First-principles data

Boltzmann equation in r2SCAN+rVV10 gives BiSbTe3 (R3m) (temperature: 300) an average lattice thermal conductivity at 300 K from the Boltzmann transport equation with r2SCAN of 1.43 W/(m K), a κ_lat along the lowest-conductivity axis (T = 300 K, BTE, r²SCAN) of 0.66 W/(m K), a κph anisotropy ratio (max/min, 300 K, r2SCAN-BTE) of 2.75, a mean fractional phonon linewidth at T = 300 K from r²SCAN Boltzmann transport calculations of 2.80 % and a fraction of the phonon thermal conductivity carried by interband tunneling at 300 K (r2SCAN BTE) of 8.00 %. When BiSbTe3 (R-3m) is measured, the thermal conductivity is 1 W/(m K) (lattice part, p-type).